Computed values

[HSE06] erbium orthotantalate [P2/c, No. 13] (remark: 4f levels left out): theoretical band gap = 5.71 eV